Simulation summary

Crystal; Symmetry; System; Functional; Remark; Result
orthorhombic GeN2Zn; Pna21; -; r²SCAN+SOC; doubtful: it includes the strain energy of another functional's geometry; enthalpy of formation -0.33 eV/atom
C8Si7Sn; Cm; +3% shear strain between [001] and [010]; DFT (PBEsol); -; electron effective mass m* 0.35 mₑ
CuLu3S3Te2; P-62m; -3% biaxial strain in the (10-10) plane; PBEsol+D3; -; hole eff. mass (directional harmonic avg.) 0.534 mₑ
Hf3O8Zr; I-42m; -; revPBE; -; mean atomic volume 11.6 Å^3/atom
ScIn3O6; R3; -; DFT (PBE); -; calculated direct band gap 2.337 eV
Al2NiTi; Fm-3m; -; MACE-MPA-0 (machine-learned potential); -; "G_Hill 58.56 GPa; aggregate Young's modulus Y (VRH) 155.4 GPa; elastic tensor component C11 199.9 GPa; elastic tensor component C12 124.7 GPa; elastic tensor component C44 78.78 GPa; ν_H 0.327"
Ge2TaZr; Pmm2; -; DFT (PBEsol); -; "volumetric mass density 9.809 g/cm3; mean distance to the closest neighbouring atom 2.774 Å; a 3.049 Å; lattice parameter b 4.322 Å; c lattice constant 5.364 Å; mean distance between the zirconium site and the 12 closest atoms 2.949 Å"
AlGaN2; P3m1; -; DFT-LDA; -; calculated energy band gap 3.02 eV
NiRu3; Pmmm; +2% biaxial strain in the (001) plane, other dimensions held; MACE-MPA-0 (machine-learned potential); -; "strain-induced change in total energy 20.48 meV per atom; average in-plane normal stress (+ tensile, − compressive) 11.78 GPa"
MoSSe; P-3m1; -4.5% biaxial strain in the (0001) plane; MACE-MPA-0+D3(BJ) (machine-learned potential); -; mean atomic volume 17.9 Å^3/atom
O4Sc2Zn spinel; -; -1% biaxial strain in the (001) plane; DFT (PBEsol); -; "strain-induced change in total energy 1.763 meV per atom; average in-plane normal stress (+ tensile, − compressive) -2.457 GPa"
TaNbGe2; R-3m; -; DFT (PBE); -; "density of electronic states g(E) within roughly 0.2 eV on either side of the Fermi level 0.678 states/eV per atom; average electron speed at the Fermi level 4.491 10⁵ m/s; Drude plasma energy ħω_p averaged over directions 4.780 eV; ω_p (basal plane) 4.910 eV; c-axis Drude plasma frequency 4.511 eV; ⟨ρλ⟩ (orientational average) 11.27 10⁻¹⁶ Ω m²"